Computed values

crystal & system & method & remark & switching barrier [meV per 5-atom cell] \\
\hline
α-In₂Se₃-like monolayer Ga₂S₃ & uniform polarization reversal at fixed lattice & HSE06 on r²SCAN+rVV10 geometries & not checked against measurements; not at this method's own saddle & 75.04 \\
α-In₂Se₃ monolayer & at -2% biaxial strain, uniform polarization reversal at fixed lattice & HSE06 on r²SCAN+rVV10 geometries & not checked against measurements; rough at this method's coarser settings; not at this method's own saddle & 38.37 \\
α-In₂Se₃-like monolayer Ga₂Se₃ & at -1% biaxial strain, uniform polarization reversal at fixed lattice & r²SCAN+rVV10 & not checked against measurements & 55.52 \\